{"formula": "the aqueous oxidation of the Ga-P bond of Ga(OH)2(H2O)-PH2 (a cluster model of GaP) by H2O2", "case": "3 further explicit waters, etchant at 1 mol/L, multistep oxidation", "xc": "ωB97M-V/SMD//B3LYP-D4", "remark": "this method missed its lab check; probably too high, as this functional overestimates saddles with a long O-O bond; includes the metal's uptake of water; the metal may hold too few waters", "Gibbs energy of the first transition state relative to the separated reactants (P-O forms, O-O breaks and 2 H transfers, 25 °C) [kJ/mol]": 114.3}
{"formula": "HF2⁻-mediated Ge–Si bond scission in the SiGe model cluster GeH(GeH3)2-SiH3 in water", "case": "3 further explicit waters, etchant at 1 mol/L, direct path with no adduct", "xc": "ωB97M-V/C-PCM//B3LYP-D4", "remark": "this method missed its lab check; no saddle was found, so a constrained structure stands in for it", "ΔG(TS1) vs. separated reactants (Ge-F forms, Ge-Si breaks, 25 °C) [kJ mol⁻¹]": 181.2}
{"formula": "aqueous cleavage of the Si-O bond of SiF2-O in the ring SiF2O(SiH2O)2 (a cluster model of strained SiO2) by F⁻", "case": "3 further explicit waters, etchant at 1 mol/L, associative path", "xc": "r²SCAN-D4/SMD//B3LYP-D4", "remark": "this method missed its lab check; in ωB97M-V/SMD it lies below a neighboring minimum, so is no barrier from that side", "ΔG‡(TS1) vs. separated reactants (Si–F formation, 25 °C) [kJ mol⁻¹]": 6.9}
{"formula": "aqueous cleavage of the Si-O bond of SiH3-OSiH3 (a cluster model of hydrogen silsesquioxane) by acid hydrolysis with H3O⁺", "case": "3 further explicit waters, etchant at 1 mol/L, associative path", "xc": "LC-ωPBE-D3(BJ)/SMD//B3LYP-D4", "remark": "this method missed its lab check; no saddle was found, so a constrained structure stands in for it; in ωB97M-V/SMD it lies below a neighboring minimum, so is no barrier from that side; probably too high, as the hydronium must stay beside the bond", "ΔG‡(TS1) vs. separated reactants (Si–O formation, 25 °C) [kJ mol⁻¹]": 71.3}
{"formula": "wet chemical oxidation of the Ge-Si bond in SiGe (cluster model GeH(SiH3)(OH)-SiH3) by HO2⁻ in water", "case": "3 further explicit waters, etchant at 1 mol/L, multistep oxidation", "xc": "PBE0-D3(BJ)/SMD//B3LYP-D4", "remark": "this method missed its lab check; the vibrations don't confirm a saddle", "ΔG‡(TS1) vs. separated reactants (Si–O formation, 25 °C) [kJ mol⁻¹]": 26.9}
{"formula": "cleavage of the Ge–O bond of GeH3-OH by F⁻ in water", "case": "3 further explicit waters, etchant at 1 mol/L, associative path", "xc": "ωB97M-V/SMD//B3LYP-D4", "remark": "this method missed its lab check; no saddle was found, so a constrained structure stands in for it", "ΔG‡(TS1) vs. separated reactants (Ge–F formation, 25 °C) [kJ mol⁻¹]": 47.8, "Gibbs free energy of TS2 (Ge–O bond cleavage with H transfer) relative to the separated reactants at 25 °C [kJ mol⁻¹]": 85.1}
{"formula": "Ge–Si bond cleavage in Ge(OH)2F-SiH3 (a cluster model of SiGe) by F⁻ in aqueous solution", "case": "3 further explicit waters, etchant at 1 mol/L, associative path", "xc": "PBE0-D3(BJ)/SMD//B3LYP-D4", "remark": "this method missed its lab check; in ωB97M-V/SMD it lies below a neighboring minimum, so is no barrier from that side", "ΔG‡(TS1) vs. separated reactants (Ge–F formation, 25 °C) [kJ mol⁻¹]": 14.3, "G(TS3, H transfer) − G(isolated reactants) at 25 °C [kJ mol⁻¹]": 141.6}
{"formula": "the aqueous cleavage of the Si-F bond of SiH(SiH3)2-F (a cluster model of silicon after a halogen's etch) by OH⁻", "case": "3 further explicit waters, etchant at 1 mol/L, associative path", "xc": "DLPNO-CCSD(T)/CBS//B3LYP-D4 plus ωB97M-V/SMD solvation", "remark": "this method missed its lab check; in ωB97M-V/SMD it lies below a neighboring minimum, so is no barrier from that side", "ΔG‡(TS1) relative to separated reactants (Si–O formation + 2 H transfers, 25 °C) [kJ mol⁻¹]": 40.6}
{"formula": "aqueous-phase hydrolysis by H2O of the Si–O bond of the SiO_xN_y model cluster Si(NHSiH3)(OSiH3)(OH)-OSiH3", "case": "3 further explicit waters, in pure water, associative path", "xc": "r²SCAN-D4/SMD//B3LYP-D4", "remark": "this method missed its lab check; in ωB97M-V/SMD it lies below a neighboring minimum, so is no barrier from that side", "ΔG‡(TS1) vs. separated reactants (Si–O formation, 25 °C) [kJ mol⁻¹]": 45.6, "Gibbs free energy change from the isolated reactants to the second transition state (hydrogen transfer) at 25 °C [kJ mol⁻¹]": 64.8, "G(TS3, H transfer) − G(isolated reactants) at 25 °C [kJ mol⁻¹]": 65.6, "ΔG‡ of TS4 (Si–O bond scission) measured from the separated reactants at 25 °C [kJ mol⁻¹]": 69.0}
{"formula": "the aqueous cleavage of the Si-O bond of SiH3-OSiH3 (a cluster model of hydrogen silsesquioxane) by F⁻", "case": "3 further explicit waters, etchant at 1 mol/L, associative path", "xc": "DLPNO-CCSD(T)/CBS//B3LYP-D4 plus ωB97M-V/SMD solvation", "remark": "this method missed its lab check; no saddle was found, so a constrained structure stands in for it", "ΔG‡(TS1) vs. separated reactants (Si–F formation, 25 °C) [kJ mol⁻¹]": 58.8, "Gibbs free energy of TS2 (Si–O bond cleavage) relative to the separated reactants at 25 °C [kJ mol⁻¹]": 69.0}
{"formula": "HF2⁻-mediated Si–Ge bond scission in the SiGe model cluster SiH2F-GeH3 in water", "case": "3 further explicit waters, etchant at 1 mol/L, associative path", "xc": "ωB97M-V/SMD//B3LYP-D4", "remark": "this method missed its lab check; no saddle was found, so a constrained structure stands in for it", "ΔG‡(TS1) vs. separated reactants (Si–F formation, 25 °C) [kJ mol⁻¹]": 29.8}
{"formula": "Si-H scission by OH⁻ (aq., SiH(GeH3)F-H cluster for SiGe)", "case": "3 further explicit waters, etchant at 1 mol/L, associative path", "xc": "r²SCAN-D4/SMD//B3LYP-D4", "remark": "this method missed its lab check; no saddle was found, so a constrained structure stands in for it; in ωB97M-V/SMD it lies below a neighboring minimum, so is no barrier from that side", "ΔG at 25 °C from the separated reactants to the first transition state (Si–O bond formation with hydrogen transfer) [kJ mol⁻¹]": 30.0}
{"formula": "the aqueous cleavage of the Si-H bond of Si(GeH3)3-H (a cluster model of SiGe) by HF", "case": "3 further explicit waters, etchant at 1 mol/L, associative path", "xc": "ωB97M-V/C-PCM//B3LYP-D4", "remark": "this method missed its lab check; in ωB97M-V/SMD it lies below a neighboring minimum, so is no barrier from that side", "ΔG‡(TS1) relative to separated reactants (Si–F formation + 2 H transfers, 25 °C) [kJ mol⁻¹]": 96.4}
{"formula": "hydrolysis of the Si–Cl bond of SiH3-Cl in water", "case": "3 further explicit waters, in pure water, associative path", "xc": "r²SCAN-D4/SMD//B3LYP-D4", "remark": "this method missed its lab check; no saddle was found, so a constrained structure stands in for it", "ΔG‡(TS1) vs. separated reactants (Si–O formation, 25 °C) [kJ mol⁻¹]": 20.2}
{"formula": "aqueous-phase germanium–silicon bond oxidation of Ge(OSiH3)3-SiH3 (a model cluster for SiGe covered by its native oxide) with H2O2 as the oxidant", "case": "3 further explicit waters, etchant at 1 mol/L, multistep oxidation", "xc": "ωB97M-V/SMD//B3LYP-D4", "remark": "this method missed its lab check; in ωB97M-V/SMD it lies below a neighboring minimum, so is no barrier from that side", "ΔG at 25 °C from the separated reactants to the first transition state (Si–O bond formation with hydrogen transfer) [kJ mol⁻¹]": 64.5}
{"formula": "cleavage of the Ge-H bond in GeH(GeH3)2-H (Ge cluster model) by aqueous OH⁻", "case": "no further explicit waters, etchant at 1 mol/L, direct path with no adduct", "xc": "ωB97M-V/SMD//B3LYP-D4", "remark": "this method missed its lab check; no saddle was found, so a constrained structure stands in for it; with so few waters the separated reactants lie too high, so the etchant seems too reactive", "ΔG(TS1) vs. separated reactants (Ge-O forms, Ge-H breaks, 25 °C) [kJ mol⁻¹]": 79.9}
{"formula": "Si-Si bond cleavage in SiH(OSiH3)(SiH3)-SiH3 (a cluster model of the native oxide on silicon) by HF2⁻ in aqueous solution", "case": "3 further explicit waters, etchant at 1 mol/L, associative path", "xc": "PBE0-D3(BJ)/SMD//B3LYP-D4", "remark": "this method missed its lab check; no saddle was found, so a constrained structure stands in for it", "ΔG‡(TS1) vs. separated reactants (Si–F formation, 25 °C) [kJ mol⁻¹]": 85.9}
{"formula": "HF attack on a Ge(SiH3)(OH)2-SiH3 cluster representing SiGe with Ge–Si bond rupture in aqueous medium", "case": "3 further explicit waters, etchant at 1 mol/L, associative path", "xc": "ωB97M-V/C-PCM//B3LYP-D4", "remark": "this method missed its lab check; in ωB97M-V/SMD it lies below a neighboring minimum, so is no barrier from that side", "ΔG‡(TS1) relative to separated reactants (Ge–F formation + 2 H transfers, 25 °C) [kJ mol⁻¹]": 48.0, "Gibbs free energy of TS3 (2 H transfers) relative to the separated reactants at 25 °C [kJ mol⁻¹]": 143.6}
{"formula": "Ge-H bond oxidation by aqueous HO2⁻ (SiGe cluster model Ge(SiH3)F2-H)", "case": "3 further explicit waters, etchant at 1 mol/L, multistep oxidation", "xc": "ωB97M-V/SMD//B3LYP-D4", "remark": "this method missed its lab check; no saddle was found, so a constrained structure stands in for it", "ΔG‡(TS1) vs. separated reactants (Ge–O formation, 25 °C) [kJ mol⁻¹]": 12.2}
{"formula": "hydrolytic cleavage of the Ge-Ge bond of GeH(GeH3)2-GeH3 in liquid water (cluster model for Ge)", "case": "3 further explicit waters, in pure water, direct path with no adduct", "xc": "ωB97M-V/SMD//B3LYP-D4", "remark": "this method missed its lab check; no saddle was found, so a constrained structure stands in for it", "Gibbs free energy of TS1 (Ge–O formation, Ge–Ge cleavage and H transfer) relative to the separated reactants at 25 °C [kJ mol⁻¹]": 176.7}
{"formula": "Si-Cl hydrolysis of SiH(SiH3)2-Cl by H2O (halogen-etched Si cluster model, aqueous)", "case": "3 further explicit waters, in pure water, associative path", "xc": "ωB97M-V/C-PCM//B3LYP-D4", "remark": "this method missed its lab check; no saddle was found, so a constrained structure stands in for it", "ΔG‡(TS1) vs. separated reactants (Si–O formation, 25 °C) [kJ mol⁻¹]": 34.7}
{"formula": "the aqueous oxidation of the Ge-Ge bond of Ge(GeH3)(SiH3)(OH)-GeH3 (a cluster model of SiGe) by H2O2", "case": "3 further explicit waters, etchant at 1 mol/L, multistep oxidation", "xc": "PBE0-D3(BJ)/SMD//B3LYP-D4", "remark": "this method missed its lab check; in ωB97M-V/SMD it lies below a neighboring minimum, so is no barrier from that side", "ΔG‡(TS1) relative to separated reactants (Ge–O formation + 3 H transfers, 25 °C) [kJ mol⁻¹]": 102.3}
{"formula": "oxidation of the Si–C bond in SiF3-CH3 (a cluster model of a low-k organosilicate dielectric) by aqueous H2SO5", "case": "3 further explicit waters, etchant at 1 mol/L, its parts already together, multistep oxidation", "xc": "r²SCAN-D4/SMD//B3LYP-D4", "remark": "this method missed its lab check; in ωB97M-V/SMD it lies below a neighboring minimum, so is no barrier from that side", "ΔG at 25 °C from the separated reactants to the first transition state (Si–O bond formation with hydrogen transfer) [kJ mol⁻¹]": 61.8}
{"formula": "aqueous-phase Si–Cl bond breaking by F⁻ attack on a Si(SiH3)3–Cl cluster representing silicon after halogen etching", "case": "3 further explicit waters, etchant at 1 mol/L, associative path", "xc": "LC-ωPBE-D3(BJ)/SMD//B3LYP-D4", "remark": "this method missed its lab check; no saddle was found, so a constrained structure stands in for it; in ωB97M-V/SMD it lies below a neighboring minimum, so is no barrier from that side", "ΔG‡(TS1) vs. separated reactants (Si–F formation, 25 °C) [kJ mol⁻¹]": 33.5}